crystal & symmetry & theory & interband imaginary permittivity ε″ at 0.5 eV & interband imaginary permittivity ε″ at 0.75 eV & interband imaginary permittivity ε″ at 1 eV & interband imaginary permittivity ε″ at 1.25 eV & interband imaginary permittivity ε″ at 1.5 eV & interband imaginary permittivity ε″ at 2 eV \\
\hline
YMg2Au2 & P21/m & r²SCAN & 118 & 57 & 33 & 22 & 18 & 13 \\